Calculated properties

SevenNet-l3i5 (machine-learned potential) predicts that AgBa2 in P-3m1 has a volume of 49.6 Å³ per atom. HSE06 gives In3Ga3P2Sb4 in Cm a density of states within about 0.4 eV of the Fermi level of 0.048 states/eV per atom. PBEsol predicts that Sn2Pb2ZnTe5 in Cm has a density of 7.035 g/cm³, a mean distance to the nearest neighbour of 2.932 Å and a mean distance from Zn to its 6 nearest neighbours of 3.152 Å. LDA gives Sn2AuPdSr(100) in P4/nmm (d_slab = 4.7 Å) a work function of 3.50 eV. r²SCAN predicts that a neutral vacant O site (3-fold site) in Cu3TiO4 in P2/m (32 atoms per supercell, pure elements as reference) has a defect formation energy of 4.56 eV. r2SCAN+SOC predicts that IrFeYSi2(100) in I-4m2 (d_slab = 4.0 Å) has a surface energy of 1.88 J/m². r²SCAN predicts that a neutral vacant Se site in Y8SbTe4Se3 in R-3m (32 atoms per supercell, pure elements as reference) has a defect formation energy of 4.72 eV. SevenNet-0 (machine-learned potential) gives PdSi in P4/nmm an elastic constant C11 of 122.0 GPa, an elastic constant C12 of 142.4 GPa, an elastic constant C13 of 152.8 GPa, an elastic constant C33 of 302.5 GPa and an elastic constant C44 of -27.49 GPa. MACE-MPA-0 (machine-learned potential) predicts that Y2CaO4 in Fd-3m has a shear modulus (Hill average) of 42.83 GPa, a Young's modulus (Hill average) of 113.3 GPa, an elastic constant C11 of 144.4 GPa, an elastic constant C12 of 87.60 GPa, an elastic constant C44 of 56.45 GPa and a Poisson's ratio (Hill average) of 0.323. r²SCAN gives a substitutional Cr impurity at the Al site (site 2 of 2) in monocalcium aluminate in P2_1/m (1 out of 8) a computed widest gap near the Fermi level of 3.572 eV and a computed gap between filled and empty levels of 3.572 eV. MACE-MPA-0 (machine-learned potential) predicts that InV3O6 in R3 has a shear modulus (Hill average) of 57.74 GPa, a Young's modulus (Hill average) of 157.0 GPa, a highest zone-centre vibration of the computed cell of 661.1 cm⁻¹, an energy of mixing from In2O3 and V2O3 in the R-3c structure of 15.88 meV/atom, a Poisson's ratio (Hill average) of 0.360 and a longitudinal speed of sound in a polycrystal of 6.995 km/s. vdW-DF3-opt2 predicts that Ge substituting for Si (site 1 of 3) in La2Pt3AgSi4 in P-4m2 (12.5% Ge) has a density of states within about 0.4 eV of the Fermi level of 0.435 states/eV per atom.